We ran HSE06 on orthorhombic ordered CdSiSb0.5As1.5 (space group P222_1) and found that its computed Eg^dir is 1.19 eV and its computed Eg (with SOC) is 1.11 eV.
We ran HSE06 on orthorhombic HfCr2O8 (space group Cmcm) and found that its computed Eg^dir is 2.15 eV and its computed Eg (with SOC) is 2.14 eV.
When orthorhombic TiCaO3 is calculated with r2SCAN+U, the computed Eg^dir is 3.00 eV. As measured, TiCaO3 (Pnma) has a smallest direct gap of 3.5 eV (orthorhombic perovskite, Gamma-Gamma, approximate).
When monoclinic Al2YLuO6 (space group P2_1/m) is calculated with HSE06, the computed Eg^dir is 7.68 eV and the computed Eg (with SOC) is 7.62 eV.
When orthorhombic MgTe2O5 (space group Pbcn) is calculated with HSE06, the computed Eg^dir is 3.37 eV and the computed Eg (with SOC) is 3.32 eV.
When Na2InGaTe4 (space group I-42m) is calculated with HSE06, the computed Eg^dir is 1.26 eV and the computed Eg (with SOC) is 0.99 eV.
We ran HSE06 on ThCN (space group C2/m) and found that its computed Eg^dir is 3.13 eV and its computed Eg (with SOC) is 2.48 eV.
When rhombohedral MgBaSbCl (space group R-3m) is calculated with HSE06, the computed Eg^dir is 2.22 eV.
When monoclinic Ga2SmNdO6 (space group P2_1/m) is calculated with HSE06 (remark: 4f levels left out), the computed Eg^dir is 5.72 eV.
We ran HSE06+D3 on monoclinic Ca3Cd7O10H10Cl10 (space group P2/m) and found that its computed Eg^dir is 2.64 eV, its computed Eg (with SOC) is 2.61 eV, its D_calc is 3.72 g cm⁻³ and its decomposition energy ΔEd (compound minus competing phases) is 53 meV per atom.
When tetragonal TaLi3Cs4As4 (space group I-42m) is calculated with HSE06, the computed Eg^dir is 2.26 eV and the computed Eg (with SOC) is 1.76 eV.
When CsNa2Ba2H5Br2 (space group I4/mmm) is calculated with HSE06, the computed Eg^dir is 4.36 eV.
We ran HSE06 on triclinic Rb3Ba5TiNb3O17 (space group P1) and found that its computed Eg^dir is 5.37 eV and its computed Eg (with SOC) is 5.37 eV.
We ran HSE06 on K2AgSbO4 (space group P4/mmm) and found that its computed Eg^dir is 2.05 eV and its computed Eg (with SOC) is 1.42 eV.
We ran HSE06+D3 on Cs3AsSe4 (space group Pnma) and found that its computed Eg^dir is 2.55 eV, its computed Eg (with SOC) is 2.52 eV, its D_calc is 4.53 g cm⁻³ and its decomposition energy ΔEd (compound minus competing phases) is -42 meV per atom.
We ran HSEsol on monoclinic La5K7H2O10 (space group C2/m) and found that its computed Eg^dir is 3.93 eV, its computed Eg (with SOC) is 3.92 eV, its D_calc is 4.26 g cm⁻³ and its decomposition energy ΔEd (compound minus competing phases) is 38 meV per atom.
When triclinic Ca12Te4O25 (space group P1) is calculated with HSE06, the computed Eg^dir is 4.64 eV and the computed Eg (with SOC) is 4.64 eV.
When monoclinic Y8O12F2 (space group Cm) is calculated with HSE06, the computed Eg^dir is 6.02 eV.
When tetragonal In2SrBa2O6 (space group I4/mmm) (spin-restricted) is calculated with HSE06, the computed Eg^dir is 3.07 eV and the D_calc is 6.28 g cm⁻³.
When cubic NbSr6O8 (space group Fm-3m) is calculated with HSE06, the computed Eg^dir is 1.42 eV.
When triclinic VGaO4 (space group P-1) is calculated with HSE06, the computed Eg^dir is 4.90 eV, the D_calc is 4.07 g cm⁻³ and the decomposition energy ΔEd (compound minus competing phases) is -9 meV per atom.
We ran HSE06 on cubic ordered CdSe0.25S0.75 (space group Pm-3m) and found that its computed Eg^dir is 1.72 eV and its computed Eg (with SOC) is 0.70 eV.
When monoclinic ordered AlAs0.4375P0.5625 (space group P2/m) is calculated with r2SCAN, the computed Eg^dir is 1.45 eV.
When monoclinic W2Sr3O9 (space group C2/c) is calculated with HSE06, the computed Eg^dir is 4.45 eV, the computed Eg (with SOC) is 4.39 eV, the D_calc is 7.08 g cm⁻³ and the decomposition energy ΔEd (compound minus competing phases) is 29 meV per atom.